First-principles data

At the DFT (PBEsol) level, a neutral Sc vacancy defect (8-fold site) in Cu2HfSc3 (space group P4/mmm) (supercell size: 24 atoms, reference: pure elements) (remark: doubtful) shows an energy of formation of 2.52 eV. According to DFT (PBEsol), neutral Ga on the Ag site in Ga2AgAu4La (space group R-3m) (supercell size: 32 atoms, reference: pure elements) (remark: doubtful) has an energy of formation of -0.39 eV. At the SevenNet-0 (machine-learned potential) level, a neutral K vacancy defect in WK3S4 (space group I-43m) (supercell size: 32 atoms, reference: pure elements) shows an energy of formation of 1.10 eV. At the DFT (r2SCAN) level, neutral Ru on the Pt site in PtRuCaSi2 (space group I-4m2) (supercell size: 25 atoms, reference: pure elements) shows an energy of formation of 0.65 eV. At the DFT (r2SCAN) level, a neutral Ni vacancy defect (next to 2 Ni, 4 V and 6 Zr) in NiVZr (space group Amm2) (supercell size: 36 atoms, reference: pure elements) shows an energy of formation of 3.01 eV. At the DFT (r2SCAN) level, neutral Cu on the As site in CuAsO4 (space group I-4) (supercell size: 24 atoms, reference: pure elements) shows an energy of formation of 5.79 eV. According to r2SCAN+rVV10, neutral vanadium on the Ni site (next to 12 Ni) in Ni7V (space group Fm-3m) (Ni-rich environment, 32 atoms per supercell) has an energy of formation of -1.14 eV. At the mBEEF level, a neutral Zr vacancy defect in TiZr2GeO8 (space group C222) (supercell size: 48 atoms, reference: pure elements) (remark: doubtful: it includes the strain energy of another functional's geometry) shows an energy of formation of 15.92 eV. According to DFT (PBEsol), neutral Ni on the Si site (site 7 of 8) in NiPtTi6Si8 (space group Pm) (supercell size: 32 atoms, reference: pure elements) has an energy of formation of -0.15 eV. According to PET-MAD-S 1.6 (machine-learned potential), a neutral La vacancy defect in Pd9ZrLa2 (space group P4/mmm) (supercell size: 24 atoms, reference: pure elements) has an energy of formation of 4.52 eV. According to MACE-MPA-0 (machine-learned potential), neutral Al on the Fe site in AlFe4W (space group F-43m) (supercell size: 24 atoms, reference: pure elements) has an energy of formation of -0.33 eV. At the r2SCAN+SOC level, neutral Ti on the Pt site (next to 2 Pt, 8 Si and 4 W) in Pt2WTiSi4 (space group P4/mmm) (supercell size: 32 atoms, reference: pure elements) shows an energy of formation of 0.80 eV. According to r2SCAN+D3(BJ), a neutral native O interstitial in GaCd2NaO4 (space group I-42m) (supercell size: 40 atoms, reference: pure elements) has an energy of formation of 1.26 eV. At the optB86b-vdW level, a neutral Co vacancy defect in Co4VHf (space group F-43m) (supercell size: 24 atoms, reference: pure elements) (remark: doubtful: it includes the strain energy of another functional's geometry) shows an energy of formation of 1.86 eV. According to N12, a neutral Se-on-Sn antisite (site 1 of 3) in Sn3Ge5Se2Te6 (space group Cm) (48-atom cell, from the pure elements) (remark: doubtful: it includes the strain energy of another functional's geometry) has an energy of formation of 1.34 eV. According to PET-OMat-S (machine-learned potential), a neutral Al vacancy defect (next to 4 As) in Al6PAs5 (space group C222) (supercell size: 48 atoms, reference: pure elements) has an energy of formation of 4.07 eV.